First-principles data

Within PBEsol, BaZnMgTe<sub>3</sub> (Cmcm, no. 63) (remark: without LO-TO splitting) is found to have a maximum zone-center phonon frequency (no LO-TO splitting) of 285 cm⁻¹.
Mo<sub>4</sub>AlSiN<sub>2</sub> (P-6m2, no. 187) was studied in LDA, where its N(E) within ~0.2 eV of E<sub>F</sub> equals 0.935 states/eV per atom.
Within PET-OMAD-S (machine-learned potential), anti-ThCr2Si2-type La<sub>2</sub>BiO<sub>2</sub> (under +3.38% shear between [001] and [100]) (remark: without LO-TO splitting) is found to have a maximum zone-center phonon frequency (no LO-TO splitting) of 445 cm⁻¹.
Ta<sub>4</sub>Ge<sub>3</sub>Sn (Pm, no. 6) was studied in r2SCAN, where its lowest optical phonon frequency at Γ (imaginary shown as negative) equals -77.23 cm⁻¹.
Within r²SCAN+rVV10, Ce<sub>3</sub>SnO<sub>8</sub> (Pm-3m, no. 221) is found to have a ΔE<sub>f</sub> of -3.2 eV atom⁻¹.
Within HSE06, MgCuNi<sub>2</sub>C (P4/mmm, no. 123) is found to have a N(E) within ~0.2 eV of E<sub>F</sub> of 0.288 states/eV per atom.
Ni2Al (I4/mcm) (at 8 GPa) was studied in PBEsol, where its V/N equals 11 Å3/atom.
Within AFQMC, AlAsSiS (P3m1, no. 156) is found to have a cohesive energy per atom of 4.174 eV atom⁻¹.
Within r²SCAN+D3(BJ), InBrI<sub>2</sub> (Cm, no. 8) is found to have a V/N of 42 Å3/atom.
Within PET-MAD-S 1.6 (machine-learned potential), RbLiS (F-43m, no. 216) is found to have a lowest optical phonon frequency at Γ (imaginary shown as negative) of 41.86 cm⁻¹.
Within WC, La<sub>2</sub>Cr<sub>2</sub>O<sub>3</sub>S<sub>2</sub> (I4/mmm, no. 139) (remark: not the ground state) is found to have a N(E) within ~0.2 eV of E<sub>F</sub> of 0.351 states/eV per atom, a spin polarisation near the Fermi level of 76.64 % and a maximum site-projected spin moment of 3.612 μB.
SrCa<sub>3</sub>Zn<sub>2</sub> (P4mm, no. 99) was studied in PET-OMat-S (machine-learned potential), where its compression modulus equals 22 GPa.
AgCu<sub>5</sub> (Pmmm, no. 47) was studied in EAM (force field), where its Voigt–Reuss–Hill shear modulus equals 32.82 GPa, its Hill-averaged Young's modulus equals 90.14 GPa, its Poisson's ratio (Voigt–Reuss–Hill average) equals 0.373, its v<sub>L</sub> (polycrystal) equals 4.252 km s⁻¹, its transverse sound velocity v<sub>t</sub> of the polycrystalline aggregate equals 1.911 km s⁻¹ and its θ<sub>D</sub> from the mean sound velocity equals 272.2 K.
Within HLE16, BaSrTa<sub>2</sub>N<sub>2</sub>O<sub>4</sub> (I4mm, no. 107) (remark: doubtful) is found to have a harmonic mean of the directional hole effective masses of 1.565 m_0.
tetragonal Al₂GaInN₄ (P4̄2m, #111) (+1% isotropic strain within the (001) plane) was studied in PET-OMat-S (machine-learned potential), where its V/N equals 12 Å3/atom.
CoN (F-43m) was studied in vdW-DF, where its N(E) within ~0.2 eV of E<sub>F</sub> equals 0.784 states/eV per atom and its average Fermi velocity equals 4.721 10⁵ m/s.